First-principles data

Mn on B's site in h-BN [P63/mmc] was studied in DD-RSH-CAM (remark: this method missed its lab check on levels), where its zero phonon line (hole capture at charge -1) equals 3.53 eV, its relaxation energy (hole capture at charge -1) equals 0.55 eV, its mean phonon energy (hole capture at charge -1) equals 122 meV, its lower bound on the Huang Rhys factor (hole capture at charge -1) equals 4.5, its classical barrier to nonradiative capture (hole capture at charge -1) equals 4.08 eV and its emission peak if radiative (hole capture at charge -1) equals 2.99 eV.

Within r²SCAN+rVV10, the band of the Si-O stretch of O bonded to Hf and Si (mixed with the Hf-O stretch of O bonded to Hf and Si; one mode per cell) at the reacting site before the step Hf-O-H* + HfCl4 → Hf-O-HfCl3* + HCl (earlier: HfCl4 binds at O-H and loses Cl as HCl, then H2O replaces the grafted group's Cl with OH, releasing HCl (three times)) on α-cristobalite SiO2(101) with 4.9 single silanols per nm² (1.6 nm² cell) (remark: not checked against measurements) is found to have an infrared intensity (per cell, field normal to the surface) of 440 km/mol.

Within DD-PBE0, the fluorine-on-oxygen substitutional defect in InGaZnO<sub>4</sub> (amorphous) (O site originally coordinated by Ga (1.82 Å) and two In (2.10 and 2.11 Å)) (remark: a learned potential made the glass; not checked against measurements; one site in one model; includes a lasting rearrangement of the glass) is found to have a transition level below conduction band (+1/-1) of -0.48 eV.

Within HISS, an O vacancy with added Cl near the interface of amorphous Al2O3 on amorphous InGaZnO4 (1.2 Å into the amorphous Al2O3 from interface 1) (remark: one site in one model; includes a wider rearrangement of the stack; a lower structure may be missing; not checked against measurements) is found to have a passivation reaction energy (negative if exothermic) exchanging atoms with Cl2 molecules (Fermi level at mid-gap of amorphous InGaZnO4) of 0.12 eV and a passivation reaction energy (negative if exothermic) from HCl, releasing 1/2 H2 (Fermi level at mid-gap of amorphous InGaZnO4) of 1.14 eV.